Computed values

scalar-relativistic CCSD(T) gives the barium–lutetium neutral-atom pair in isolation (state: lowest found, energy reference: free atoms) (remark: not checked against measurements) an interatomic potential energy U(r) at r = 0.4 Å of 8448.7 eV, an interatomic potential energy U(r) at r = 0.7 Å of 1284.2 eV, an interatomic potential energy U(r) at r = 0.8 Å of 760.8 eV, an interatomic potential energy U(r) at r = 0.9 Å of 473.1 eV, an interatomic potential energy U(r) at r = 1 Å of 304.9 eV and an interatomic potential energy U(r) at r = 1.1 Å of 200.4 eV. r2SCAN meta-GGA gives a Ga atom (bonded to 4 O; to 5 O without the defect; 1.98 Å from the defect) at an O vacancy (charge +2; the missing O was bonded to 1 Ga and 2 Zn; nearest metals Ga at 2.0 Å, Zn at 2.1 Å, Zn at 2.7 Å, Ga at 3.1 Å and Ga at 3.1 Å) in amorphous InGaZnO4 (cooled at 3 K/ps) (remark: not checked against measurements; a learned potential made the glass; the structure isn't a minimum in HSE06; includes a lasting rearrangement of the glass; without the cell's charged background, about 0.2 eV higher per unit of positive charge; with the core hole its sign may differ) a ΔE_B(Ga 1s, initial state) with respect to the pristine-film Ga average of -0.09 eV and a defect-induced initial-state shift in the Ga 1s binding energy of the same atom of -0.06 eV.